W(NtBu)2(NMe2)2 adsorbed on bare GaN(10-10), coverage 0.55 per nm², intact by ωB97M-V//r²SCAN+rVV10 (remark: not checked against measurements) => Ead (negative values indicate attraction to the surface) -4.51 eV
low quartz (SiO2), Zr(Si)–O(i), charge +1, spin 1/2, about C1 symmetry, nucleus: Zr with 6 O at 1.89 to 2.52 Å, part of the defect, 2.32 Å from the atom with the most spin by r²SCAN on HSE06 geometries (remark: the isotropic part is numerically unsure by about 3 MHz; the isotropic part lacks core polarization; in a test radical the isotropic part was over 25% off the all-electron value) => ⁹¹Zr Fermi contact term A_iso 3.46 MHz
amorphous In-Ga-Zn oxide (In:Ga:Zn = 2:1:1), O atom (bonded to 3 In and 1 Zn; 3.36 Å from the defect) at interstitial H (charge -1; as H on metal; nearest metals In at 1.8 Å, In at 1.9 Å, Zn at 2.7 Å, Zn at 3.0 Å and In at 3.2 Å) by r²SCAN (remark: such values missed their lab check; a learned potential made the glass; usually not the lowest form at this charge) => nuclear quadrupole coupling constant C_Q of ¹⁷O -3.59 MHz, quadrupole asymmetry parameter η 0.20
arsenic on the gallium site near the HfO2/GaAs(110) interface, 1.1 Å into the GaAs from interface 2, the lower (110) face of GaAs against HfO2, at a site bonded to 3 As + 1 O, Fermi level at the VBM of GaAs, against grey As and α-Ga by r²SCAN (remark: one site in one model; includes a wider rearrangement of the stack; the defect moves or rebonds away from this site; not converged with the cell's size; not checked against measurements) => E_f (q = -2) 3.34 eV, E_f (q = -3) 4.52 eV, E_f (q = -4) 5.73 eV
polar orthorhombic (Pca21) ZrO2 with Al on 6.25% of the cation sites, Si on 3.12% of the cation sites and compensating vacancies on 1.56% of the O sites, stress-free, one quasi-random Zr29Al2SiO63 cell by HSE06 on r²SCAN+rVV10 geometries (remark: not checked against measurements; the polar phase is strongly distorted) => computed bandgap (counting any defect levels) 5.18 eV
amorphous In-Ga-Zn oxide (In:Ga:Zn = 2:3:1), Ga atom (bonded to 4 O; to 5 O without the defect; 2.30 Å from the defect) at an O vacancy (charge 0; the missing O was bonded to 1 In, 2 Ga and 1 Zn; nearest metals In at 1.6 Å, Ga at 1.7 Å, Ga at 2.3 Å, Zn at 2.8 Å and Ga at 3.4 Å) by r²SCAN (remark: such values missed their lab check; a learned potential made the glass) => gallium-71 quadrupolar coupling C_Q -16.9 MHz, quadrupole asymmetry parameter η 0.71
single In adatom on F-terminated Si(111) (one F per surface Si atom) by transition-state theory on HSE06//r²SCAN+rVV10 with r²SCAN+rVV10's prefactor (remark: the same calculation in r2SCAN+rVV10 missed its lab check on barriers; the program warned about an electronic state; an idealized termination; only a scale, as the barrier is under 3 kT) => per-path rate constant for hopping in the lowest-barrier direction at 100 °C 7.7e+10 s⁻¹, per-path rate constant for hopping in the lowest-barrier direction at 250 °C 1.7e+11 s⁻¹, per-path rate constant for hopping in the lowest-barrier direction at 400 °C 2.6e+11 s⁻¹
CH3C(CH)OH adsorbed on Al/Cu-terminated η2-CuAl(001) (axes b < c < a) by rev-vdW-DF2 (remark: this method missed its lab check; some starts fell apart, so it may be short-lived) => ΔE_form with CH4, H2O and H2 gases as the energy reference 2.41 eV
clean Cu(100), ordered monolayer of the sulfonic acid C10H5F17O3S (R-SO3H → RSO3* + ½ H2, R = 1H,1H,2H,2H-perfluorodecyl), 2.25 molecules per nm², 1 per cell by r²SCAN+rVV10 on rev-vdW-DF2 geometries (remark: this kind of calculation missed its lab check; such changes were mostly too negative) => ΔWF upon coating -1.09 eV
Si3N4, N PKA, β-Si3N4 structure, on a threefold axis, bonded to 3 Si, 182-atom cell at 0 K, kicked about 3° off the line of one of its bonds, towards that neighbour, 3° from pointing at a bonded neighbour, 87° from the c axis, on a line that passes 0.1 Å from the Si atom 1.7 Å ahead, one trajectory after a recoil of 51.4 eV by PBEsol on r²SCAN geometries (remark: not checked against measurements) => stored energy E_stored of the displacement damage after structural relaxation 5.68 eV
bare NiAl(110), surface Ni atom (bonded to 6 Al and 4 Ni, and to W of the adsorbate; 0.2 Å below the adsorbate-free surface's top heavy atom) beside intact adsorbed WOCl4, coverage 1.08 per nm² by r²SCAN+rVV10 (remark: partly dissociated, with a bond stretched by over 18%) => shortest Ni–Al bond length 2.39 Å, d_max(Ni–Al) 2.56 Å, shortest Ni–Ni bond 2.73 Å, longest Ni–Ni bond length 2.96 Å, Ni–W(ads) bond length 2.51 Å
bilayer of GaSe-type Ga2SSe (S-Ga-Ga-Se from the bottom) on ZrS2 in AbC CaaC stacking, sites lettered from the bottom, anions in capitals, strained to a common lattice by LDA (remark: not checked against measurements) => energy relative to AbC AbbA stacking 70.36 meV per unit cell, interlayer distance between facing atomic planes 3.497 Å, electrostatic potential jump from the vacuum below to the vacuum above 418.9 mV
the reaction Mo(C6H6)* → Mo(cyclo[CCHCHCHCHCH])* + H* on Si-terminated Mo3Si(110) precovered with 17.7 Si per nm², 1.35 nm² cell by rev-vdW-DF2 (remark: this method missed its lab check on clean surfaces' barriers; the surface itself rearranges; the layer rearranges into a lower form than its reference; the barrier may be far too high, as the path may not begin at the reactant's lowest pose; the search may have missed a lower arrangement of the layer; the barrier may be too low, as DFT didn't follow the whole path) => reverse activation energy relative to the separately adsorbed products 1.71 eV
vapor-phase protolysis WO2Cl2 + (CH3)2NNH2 -> WO2(CH3N(CH3)NH)Cl + HCl by r²SCAN-D4//ωB97X-D3(BJ) (remark: the same calculation in ωB97M-V missed its lab check on transition metals' reaction enthalpies) => H(products) − H(reactants) at 298 K -0.5 kJ/mol
reaction Ru(CH2CHCHCH2)(PhEt)* → Ru(cyclo[C(CH2CH2)CHCHCHCHCH])(CH2CHCHCH2)* + H* on Ru(10-15) precovered with 5.9 CO per nm², 1.69 nm² cell, PhEt: ethylbenzene by RPBE//rev-vdW-DF2 => transition-state energy relative to that on the clean surface, both referenced to the gas phase 2.31 eV
O2 interstitial in amorphous Ga-Zn oxide with a cation ratio of Ga:Zn = 1:1, charge 0, as a triplet O2 molecule, with O bonded to Zn at 2.33 Å, and O bonded to no metal by r²SCAN (remark: a learned potential made the glass) => r(O–O) 1.218 Å, highest harmonic LVM wavenumber of the defect in a rigid host 1474 cm-1, mean Bader charge on those oxygen atoms -0.08 e
surface reaction CH3CH2I_ads → C2H5_ads + I_ads on Mo(110) with 2.7 × 10¹⁴ cm⁻² of preadsorbed CH2CHCH2, 1.12 nm² cell by rev-vdW-DF2 (remark: this method missed its lab check on clean surfaces' barriers) => ETS − EIS, with the adsorbed reactant as initial state 0.26 eV, reverse activation energy relative to the separately adsorbed products 2.26 eV, transition-state energy relative to that on the clean surface, both referenced to the gas phase 0.32 eV
monoclinic ZrO2 (P21/c), N on O's site next to N on O's site, charge +1, spin 1/2, on the O site with 3 Zr at a mean 2.09 Å and the O site with 3 Zr at a mean 2.09 Å, about C1 symmetry, nucleus: O with 3 Zr at 2.06 to 2.12 Å, 2.74 Å from the atom with the most spin by r²SCAN on HSE06 geometries => electric quadrupole interaction constant eQV_zz/h of O-17 -0.71 MHz, Voronoi spin population of the atom 0.019 electrons
α-Ga2O3 (R-3c) with a 6.25% Ge fraction on the Ga sublattice (2.6×10²¹ cm⁻³), periodic array of neutral dopants, at the undoped r2SCAN lattice, no spin-orbit coupling by LAK on r²SCAN geometries (remark: the same calculation in HSE06 missed its lab check) => optical effective mass of the undoped host in the rigid-band approximation at the same electron concentration 0.533 m0, unscreened plasma energy of the undoped host in the rigid-band approximation at the same electron concentration 2.59 eV
gas-phase protolysis Ir(cod)Cp + HI → Ir(cod)I + CpH, cod: 1,5-cyclooctadiene by transition-state theory with Eckart tunneling on ωB97M-V//ωB97X-D3(BJ) (remark: this method missed its lab check on rates) => log10 k at 100 °C (high-pressure limit, k in cm³ molecule⁻¹ s⁻¹) -25.6, log10 k at 200 °C (high-pressure limit, k in cm³ molecule⁻¹ s⁻¹) -23.2, log10 k at 300 °C (high-pressure limit, k in cm³ molecule⁻¹ s⁻¹) -21.6, log10 k at 400 °C (high-pressure limit, k in cm³ molecule⁻¹ s⁻¹) -20.5
zinc-blende BN, C(N)–Mg(B), charge +1, spin 1/2, about C1 symmetry, nucleus: Mg with 3 N at 1.86 to 1.93 Å and 1 C at 1.92 Å, part of the defect, 1.93 Å from the atom with the most spin by PBEsol on HSE06 geometries (remark: probably depends on the cell's size; the isotropic part lacks core polarization) => ²⁵Mg isotropic hyperfine coupling constant 3.69 MHz, b(²⁵Mg) = (A∥ − a)/2 -1.51 MHz
Zn4SeS3 (P-43m), Co(i) defect, an ordered alloy by r²SCAN with HSE06 band edges (remark: a lower state may be missing) => ZPL position for electron capture by a center of charge +2 2.41 eV, relaxation energy for electron capture in charge state +2 0.63 eV, PL band width W(300 K) for electron capture by the +2 state 0.44 eV
(111) crystal plane of beta-phase PbF2, as a surface, reaction PbI* + F* + SiI4(g) → PbI2* + SiFI3(g) at a top Pb atom (originally bonded to 7 F), 1.35 nm² cell by HSE06-D3(BJ)//r²SCAN+rVV10 (remark: not checked against measurements; may include a rearrangement of the surface) => ligand uptake energy (negative = exothermic) -1.22 eV
Ir(111) + 11.8 O/nm² (adsorbed on the bare surface), removal of one surface atom as IrO2(g), 0.76 nm² cell by rev-vdW-DF2//r²SCAN+rVV10 (remark: not checked against measurements; a rebuilt layer, which a real surface needn't reach; an upper bound) => lowest-energy removal cost among the sites examined, any ligands taken off the surface 4.36 eV